{"formula": "trigonal Sc-Ni-Ir compound Sc3NiIr2", "sg": "P-3m1", "xc": "r²SCAN", "C11 [GPa]": 243, "C12 [GPa]": 117, "C13 [GPa]": 103, "C33 [GPa]": 252, "C44 [GPa]": 49.2, "C14 [GPa]": -17.8}
{"formula": "La3Ni2B2N3", "sg": "I4/mmm", "xc": "r²SCAN", "C11 [GPa]": 240, "C12 [GPa]": 97.3, "C13 [GPa]": 112, "C33 [GPa]": 254, "C44 [GPa]": 70.8, "C66 [GPa]": 78.9}
{"formula": "tetragonal Y-Ag-In compound Y3Ag2In", "sg": "P4/mmm", "xc": "r²SCAN", "C11 [GPa]": 97.4, "C12 [GPa]": 50.9, "C13 [GPa]": 57.1, "C33 [GPa]": 97.0, "C44 [GPa]": 39.6, "C66 [GPa]": 38.5}
{"formula": "tetragonal Sc-Pd compound Sc3Pd2", "sg": "P4/mbm", "xc": "r²SCAN", "C11 [GPa]": 113, "C12 [GPa]": 101, "C13 [GPa]": 90.8, "C33 [GPa]": 107, "C44 [GPa]": 31.9, "C66 [GPa]": 17.5}
{"formula": "rhombohedral chromium tin telluride Cr4SnTe8", "sg": "R-3m", "xc": "r²SCAN+rVV10", "C11 [GPa]": 70.1, "C12 [GPa]": 21.7, "C13 [GPa]": 24.4, "C33 [GPa]": 35.2, "C44 [GPa]": 19.8, "C14 [GPa]": -7.4}
{"formula": "orthorhombic Mg-Ag-In compound MgAg6In", "sg": "Amm2", "xc": "r²SCAN", "C44 [GPa]": 11.5, "C55 [GPa]": 23.5, "C66 [GPa]": 17.6}
{"formula": "monoclinic Sc6GeSe5", "sg": "C2/m", "xc": "r²SCAN", "C44 [GPa]": 65.4, "C55 [GPa]": 65.2, "C66 [GPa]": 51.3, "C15 [GPa]": -19.0, "C25 [GPa]": 19.1, "C35 [GPa]": 0.2}
{"formula": "monoclinic palladium copper germanide Pd8Cu2Ge", "sg": "C2/m", "xc": "r²SCAN", "C46 [GPa]": -4.8}
{"formula": "orthorhombic Ta-Co-Ru compound Ta2Co3Ru3", "sg": "Pmmm", "xc": "r²SCAN", "C11 [GPa]": 348, "C12 [GPa]": 156, "C13 [GPa]": 183, "C22 [GPa]": 315, "C23 [GPa]": 193, "C33 [GPa]": 336}
{"formula": "orthorhombic Ti-Ta-Mo compound Ti2TaMo3", "sg": "Cmmm", "xc": "r²SCAN", "C44 [GPa]": 19.7, "C55 [GPa]": 23.7, "C66 [GPa]": 49.9}
{"formula": "Ca3Ni6GaB2", "sg": "R-3m", "xc": "r²SCAN", "C11 [GPa]": 188, "C12 [GPa]": 67.0, "C13 [GPa]": 64.0, "C33 [GPa]": 213, "C44 [GPa]": 40.0, "C14 [GPa]": 2.9}
{"formula": "Ba2Mn3O8", "sg": "C2/m", "xc": "r²SCAN+U", "C44 [GPa]": 63.0, "C55 [GPa]": 66.0, "C66 [GPa]": 15.3, "C15 [GPa]": 11.8, "C25 [GPa]": 5.0, "C35 [GPa]": -5.9}